With MACE-MPA-0 (machine-learned potential), we obtain for BaCo$_2$Li$_9$ [P6/mmm] a formation energy of 0.3 eV/atom.
Calculations on AgLiNbO$_6$Ta [R3] with MACE-MPA-0 (machine-learned potential) yield a formation energy of -2.4 eV/atom.
With DFT-r2SCAN, we obtain for CuGaSiO4 [C2/m] a formation energy of -1.9 eV/atom.
Calculations on ordered W$_{0.5}$Mo$_{0.5}$SeTe [P3m1] with DFT-PBE (remark: doubtful: it includes the strain energy of another functional's geometry) yield a formation energy of -0.3 eV/atom.
Calculations on La2InGaO6 [R3] with DFT-PBEsol yield a formation energy of -2.5 eV/atom.
Calculations on a sheet of MoWS4 with DFT (LDA) yield a formation energy of -1.0 eV/atom.
With DFT (LDA), we obtain for ordered CuMnAs$_{0.5}$Sb$_{0.5}$ [P4mm] (remark: not the ground state; doubtful: it includes the strain energy of another functional's geometry) a formation energy of 0.1 eV/atom.
Calculations on Zn$_3$Zr [Fm$\bar{3}$m] with DFT-PBE yield a formation energy of -0.1 eV/atom.
Calculations on CdI2 [R-3m] with SCAN (remark: doubtful: it includes the strain energy of another functional's geometry) yield a formation energy of -0.8 eV/atom. Experiment gives CdI2 (phase not stated) a formation enthalpy of -48.6 kcal/mol (298 K).
With DFT-PBEsol, we obtain for WP (tungsten phosphide) [P6$_3$/mmc] a formation energy of -0.4 eV/atom.
With DFT (LDA), we obtain for AlNi$_6$Sn$_2$ [P$\bar{6}$2m] a formation energy of -0.2 eV/atom.
With PET-MAD-S 1.6 (machine-learned potential), we obtain for NaCu3S2 [C2/m] a formation energy of -0.5 eV/atom.